Calculated properties

## tetragonal Ba₂Sc₂P₂N (I4/mmm, no. 139)
DFT (r2SCAN) results
remark: doubtful: it relaxed to a cell whose proportions differ from the given one's by over 8%
bulk modulus K: 28 GPa

## Ti2Ge3C5 (R3m)
DFT-PBEsol results
bulk modulus K: 177 GPa

## cubic ScAg₄Al (F4̄3m, no. 216)
DFT-PBEsol results
bulk modulus K: 108 GPa

## WAg3 (Pmmm)
DFT-PBEsol results
bulk modulus K: 163 GPa

## Al2PAsO8 (Cmmm)
SevenNet-l3i5 (machine-learned potential) results
bulk modulus K: 217 GPa

## cubic V₃Cr (Fm3̄m, no. 225)
DFT (r2SCAN) results
bulk modulus K: 214 GPa

## tetragonal TiCo₄Ag₃ (I4/mmm, no. 139)
DFT (r2SCAN) results
remark: doubtful
bulk modulus K: 138 GPa

## PdGa (P213)
DFT-PBEsol results
bulk modulus K: 157 GPa

## rhombohedral InGa₄P₄Sb (R3m, no. 160)
PET-MAD-S 1.6 (machine-learned potential) results
bulk modulus K: 68 GPa

## tetragonal Ba₂SrAu (P4/mmm, no. 123)
PET-MAD-S 1.6 (machine-learned potential) results
bulk modulus K: 17 GPa

## monoclinic Sc₂SnSiO₇ (Cm, no. 8)
DFT-PBEsol results
bulk modulus K: 123 GPa

## L12 TiNi₃
hybrid DFT (HSE06) results
bulk modulus K: 212 GPa

## trigonal Ga₄PAsSb₂ (P3m1, no. 156)
PET-OMat-S (machine-learned potential) results
bulk modulus K: 52 GPa

## monoclinic BaSrSn₂S₄ (P2/m, no. 10)
DFT-PBEsol results
bulk modulus K: 55 GPa

## tetragonal SrMgLaIn (P4mm, no. 99)
hybrid DFT (HSE06) results
bulk modulus K: 32 GPa

## antiperovskite La₃InN
PET-OMAD-S (machine-learned potential) results
bulk modulus K: 66 GPa

## Mo2Al (I4/mcm)
DFT-PBEsol results
bulk modulus K: 207 GPa

## HfRe (Pm-3m)
AM05 results
bulk modulus K: 224 GPa

## cubic FeTaF₆ (Fm3̄m, no. 225)
PET-OMat-S (machine-learned potential) results
bulk modulus K: 76 GPa

## monoclinic MgPb₄S₄Se (C2/m, no. 12)
PET-OMAD-S (machine-learned potential) results
bulk modulus K: 49 GPa

## PtPdAgSi (P4mm)
DFT-PBEsol results
bulk modulus K: 172 GPa

## trigonal SnGeSi₄ (P3m1, no. 156)
DFT (r2SCAN) results
bulk modulus K: 78 GPa

## trigonal NiCuPb₂ (P3̄m1, no. 164)
DFT-PBEsol results
bulk modulus K: 88 GPa

## tetragonal Mg₂HfIn (P4/mmm, no. 123)
SOGGA11 results
bulk modulus K: 59 GPa

## orthorhombic TiNbNi (Fmmm, no. 69)
SevenNet-l3i5 (machine-learned potential) results
bulk modulus K: 182 GPa

## CaLaPt4 (Immm)
PET-OMat-S (machine-learned potential) results
bulk modulus K: 98 GPa

## triclinic CdHg₃Zn₂Se₆ (P1, no. 1)
Stillinger-Weber (force field) results
bulk modulus K: 56 GPa

## orthorhombic La₂PdPtIn₂Ga₄ (C222, no. 21)
hybrid DFT (HSE06) results
bulk modulus K: 90 GPa

## tetragonal MgSc₂Zr (P4/mmm, no. 123)
DFT-PBEsol results
bulk modulus K: 59 GPa

## tetragonal TaSiP (P4/nmm, no. 129)
DFT-PBEsol results
bulk modulus K: 190 GPa

## cubic MgZrIrMn (F4̄3m, no. 216)
hybrid DFT (HSE06) results
bulk modulus K: 132 GPa

## monoclinic CsLiCdO₂ (C2/m, no. 12)
DFT-PBEsol results
bulk modulus K: 48 GPa